With RPBE//rev-vdW-DF2, we obtain for the reaction HCOOH* → COOH* + H* on Ir(111) precovered with 1.9 (MeCp) per nm² (1.61 nm² cell) (remark: the reactant is unbound in this method, so this means little) an intrinsic activation energy of the surface step, from the adsorbed reactant of 0.57 eV.